Simulation summary

PBEsol predicts that (Lu, Nb):Hf0.5Zr0.5O2, antipolar orthorhombic Pbca, Lu/(all cations) = 12.5%, Nb/(all cations) = 12.5% (fully relaxed, single Hf12Zr12Lu4Nb4O64 SQS) (remark: not checked against measurements) has a calculated band gap (counting any defect levels) of 2.92 eV.
PBEsol (partly with r²SCAN force constants) + T-matrix and Boltzmann transport gives interstitial F (F_{i}) in zinc-blende indium arsenide in F-43m (1×10²⁰ cm⁻³ of defects in the -1 charge state, neglecting phonon-carrier scattering) (remark: the same calculation in r2SCAN missed its lab check on dopants that give free carriers; the defect's scattering is probably a little low; the host's gap nearly or wholly closes in this functional) a lattice thermal conductivity at 300 K (with only the defect's force-constant change, as if it had no mass) of 15.1 W/(m K).
r2SCAN gives a La–O defect pair (La_{Al}–O_{i}) in α-alumina (charge +1, C1 symmetry, local vibrational mode: the only one, mainly a stretch of O-O) a share of the mode's kinetic energy (on the defect's O) of 0.49, a share of the mode's kinetic energy (on an O 1.35 Å from the defect's O) of 0.47 and an angle of the motion from the c axis (for the defect's O) of 77 degrees.
transition-state theory on ωB97M-V//r²SCAN+rVV10 predicts that chlorotrimethylsilane adsorbed on model SiOCH: methylated a-SiO2, 2.8 Si-CH3 nm⁻², 1.4 OH nm⁻² (cell footprint 1.45 nm², gas pressure set to 10 Pa) (remark: not checked against measurements; one patch of a glass that a learned potential made; the slab may have a lower form) has a log10 of the equilibrium fractional coverage by the intact molecule, ignoring reactions (250 °C) of -6.8.